Calculated properties

MACE-MPA-0 (machine-learned potential) run on Mg3ZnS2Se2 [I4/mmm], ε_[100] = +0.75%, uniaxial finished: E_strain = 0.347 meV/atom, uniaxial tensile stress (negative in compression) = 0.770 GPa
PET-OMat-S (machine-learned potential) run on Ag3Cu3Sn2 [Amm2], biaxially strained by +2% in the (010) plane finished: E_strain = 4.296 meV/atom, average of the two in-plane principal stresses (tension taken as positive) = 2.001 GPa
SevenNet-0 (machine-learned potential) run on Ni3Cu5 [P2/m], +0.75% biaxial strain in the (010) plane finished: E_strain = 0.769 meV/atom, average of the two in-plane principal stresses (tension taken as positive) = 1.447 GPa
DFT (PBEsol) run on BaPbTi2O6 [I4mm], biaxially strained by +1.6% in the (001) plane finished: E_strain = 4.630 meV/atom, average of the two in-plane principal stresses (tension taken as positive) = 3.887 GPa
MACE-MPA-0 (machine-learned potential) run on MoTe2, sheet, -1.6% biaxial strain in its plane finished: E_strain = 5.580 meV/atom, mean normal membrane stress (tension positive) = -1.581 N/m
PBE+D3(BJ) run on rhombohedral WS2, +1.6% axial strain along [11-20] at fixed cross-section finished: E_strain = 3.249 meV/atom, uniaxial tensile stress (negative in compression) = 3.828 GPa
Stillinger-Weber (force field) run on Cd6SSe2Te3 [Cm], biaxially strained by -1.5% in the (001) plane finished: E_strain = 3.639 meV/atom, average of the two in-plane principal stresses (tension taken as positive) = -1.298 GPa
PET-OMAD-S (machine-learned potential) run on Ta4GeC3 [P-43m], +1.5% axial strain along [001] at fixed cross-section finished: E_strain = 2.344 meV/atom, uniaxial tensile stress (negative in compression) = 2.688 GPa
PET-MAD-S 1.6+D3(BJ) (machine-learned potential) run on WMoSe4 [P-6m2], biaxially strained by +3% in the (0001) plane finished: E_strain = 22.87 meV/atom, average of the two in-plane principal stresses (tension taken as positive) = 5.685 GPa
rigid-ion Morse (force field) run on MgZnSnO4 [Imma], +3% biaxial strain in the (001) plane finished: E_strain = 11.54 meV/atom, average of the two in-plane principal stresses (tension taken as positive) = 5.226 GPa
r2SCAN+D3(BJ) run on InGaS3 [R-3], ε_[0001] = -0.75%, uniaxial finished: E_strain = 0.421 meV/atom, uniaxial tensile stress (negative in compression) = -0.900 GPa
PBE+D3(BJ) run on rock salt CaSe [Fm-3m], strained +2.25% in shear between [001] and [110] finished: E_strain = 1.083 meV/atom, shearing stress = 0.609 GPa
rigid-ion Morse (force field) run on MgZnSi2O6 [R3], ε_[11-20] = -1.2%, uniaxial finished: E_strain = 0.899 meV/atom, uniaxial tensile stress (negative in compression) = -2.745 GPa
rigid-ion Morse (force field) run on Mg4ZrTiO8 [C2/m], ε_[001] = +4.5%, uniaxial finished: E_strain = 16.01 meV/atom, uniaxial tensile stress (negative in compression) = 9.622 GPa
GFN1-xTB (tight binding) run on In5Ga2P4As3 [R3m], biaxially strained by +1% in the (11-20) plane finished: E_strain = 1.663 meV/atom, average of the two in-plane principal stresses (tension taken as positive) = 1.065 GPa
PW91 run on B20 CoSi [P213], biaxially strained by -2% in the (001) plane finished: E_strain = 11.44 meV/atom, average of the two in-plane principal stresses (tension taken as positive) = -8.345 GPa